| formula | system | theory | remark | result |
|---|---|---|---|---|
| slab model of the monoclinic HfO₂ (011) surface (P21/c, free-standing, 8 cation layers) | with 1 H2O taken up on each face per 37 Å² cell | r2SCAN+rVV10 | not checked against measurements; sensitive to the arrangement of H | magnitude of the difference between its faces' vacuum levels 0.00 eV; change in ionisation energy from the bare film (from the bulk band edge, mean of both faces) -0.15 eV |
| a free-standing (111) film of 8 cation layers cut from monoclinic (P21/c) ZrO2 | with 4 H2O taken up on each face per 49 Å² cell | PBEsol on r2SCAN+rVV10 geometries | not checked against measurements; sensitive to the arrangement of H | magnitude of the difference between its faces' vacuum levels 0.00 eV |
| a free-standing (110) film of 8 cation layers cut from polar orthorhombic (Pca21) Hf0.5Zr0.5O2 | polar axis c, Hf and Zr in alternate planes, with 4 H2O taken up on each face per 37 Å² cell | PBEsol on r2SCAN+rVV10 geometries | not checked against measurements; some molecules are loosely bound and turn easily; sensitive to the arrangement of H | magnitude of the difference between its faces' vacuum levels 0.00 eV |
| a free-standing (11-20) film of 6 cation layers cut from α (corundum, R-3c) Al2O3 | indexed on a 4.8 × 4.8 × 13.0 Å cell, with 2 NH3 taken up on each face per 36 Å² cell | PBEsol on r2SCAN+rVV10 geometries | not checked against measurements; sensitive to the arrangement of H | magnitude of the difference between its faces' vacuum levels 0.00 eV |
| unsupported (110) slab of rutile SnO₂ (space group P42/mnm) containing 4 cation layers | 2×1 cell, with 2 × (O replaced by NH) on each face per 43 Å² cell | LDA on r2SCAN+rVV10 geometries | not checked against measurements; sensitive to the arrangement of H | magnitude of the difference between its faces' vacuum levels 0.00 eV |
| a free-standing (001) film of 6 cation layers cut from anatase (I41/amd) TiO2 | 2×2 cell, with 6 HF taken up on each face per 57 Å² cell | PBEsol on r2SCAN+rVV10 geometries | not checked against measurements; some molecules are loosely bound and turn easily; sensitive to the arrangement of H | magnitude of the difference between its faces' vacuum levels 0.00 eV |
| a free-standing (001) film of 6 cation layers cut from β (C2/m) Ga2O3 | indexed on a 12.2 × 3.0 × 5.8 Å cell, 2×1 cell, with 4 H2O taken up on each face per 37 Å² cell | r2SCAN+rVV10 | not checked against measurements; some molecules are loosely bound and turn easily; sensitive to the arrangement of H | magnitude of the difference between its faces' vacuum levels 0.00 eV; change in ionisation energy from the bare film (from the bulk band edge, mean of both faces) -2.35 eV |
| unsupported (100) thin film of fluorite-structured CeO₂ (Fm-3m) with 6 cation layers | with 1 H2O taken up on each face per 29 Å² cell | PBEsol on r2SCAN+rVV10 geometries | not checked against measurements; sensitive to the arrangement of H | magnitude of the difference between its faces' vacuum levels 0.00 eV |